Cl in fcc Au at the Σ = 11 symmetric tilt boundary, GB plane (113), rotation axis [1-10], one impurity atom per 0.71 nm²
functional: PBEsol
remark: the same calculation in r2SCAN missed its lab check
E_seg at the most favorable segregation site, relative to a substitutional site in bulk Au (negative if bound): -0.36 eV